* Lu2 Nb1 O8 Ta1 in P2, at the lattice parameters of Gd2TaNbO8: HSE06+BSE (remark: doubtful) E_b^exc of the direct-exciton ground state 1.359 eV, optical gap (lowest bright exciton) 4.522 eV
* C1 S2 in P4_2/mnm: HSE06+BSE E_b^exc of the direct-exciton ground state 2.849 eV, optical gap (lowest bright exciton) 3.379 eV
* scheelite-type YVO4 in I41/a, -1.5% uniaxial strain along [001]: HSE06+BSE E_b^exc of the direct-exciton ground state 1.019 eV, optical gap (lowest bright exciton) 3.802 eV, BSE refractive index at 589 nm 2.265; vs observed: unstrained YVO4 (tetragonal, I41/amd): refractive index 2.1 (single crystal, average index)
* SiBr4 in I-43m, at 1 GPa: HSE06+BSE E_b^exc of the direct-exciton ground state 1.541 eV, BSE refractive index at 589 nm 1.894